Task: estimate the r2SCAN+rVV10 result for the band of the scissor of NH2 bonded to Si (3 modes per cell) at the reacting site after the step N-H* + MoO2Cl2 → N-MoO2Cl* + HCl on Si(100)-(2×1) with coadsorbed NH2 and H (one pair per dimer, all NH2 along one edge of the dimer row) (computational cell 1.2 nm² in area) (remark: not checked against measurements; this method's intensities are noisy on Si and Ge, and weak ones by twofold or more; the product may have lower forms).
Answer: infrared intensity I_⊥ (per cell, field perpendicular to the surface plane) 28 km/mol